Computed values

| Compound | System | Method | Remark | Decadic logarithm of the maximum rate coefficient in s⁻¹ at 300 °C in 100 Pa of N2 |
|---|---|---|---|---|
| the gas-phase reaction cyclo[C(CH3)CH2CH2CHCHCH] → cyclo[C(CH3)CH2CHCHCHCH] + H | - | a collision-limit estimate on CCSD(T)//PBE0-D3(BJ) with Lindemann falloff | not checked against measurements | -12.3 |
| the gas-phase reaction TaCl4 → TaCl3 + Cl | - | a collision-limit estimate on r²SCAN-D4//PBE0-D3(BJ) with Lindemann falloff | not checked against measurements; a ground state's spin is unsure | -23.2 |
| gas-phase reaction MoH2Cp2 → MoCp2 + H2 | - | transition-state theory on PBE0-D3(BJ)//ωB97M-V with Lindemann falloff | the same calculation in ωB97M-V missed its lab check on main-group rates; a bond opens before this saddle, over an unknown barrier; the products need a change of spin | 1.2 |
| the gas-phase reaction Al(Me-amd)Cl2 → Al(CH3)Cl2 + CH3NCNCH3 | Me-amd: N,N'-dimethylacetamidinate | transition-state theory on PBE0-D3(BJ) with Lindemann falloff | the same calculation in ωB97M-V missed its lab check on main-group rates; the saddle lies below the separated products; a bond opens before this saddle, over an unknown barrier | -9.3 |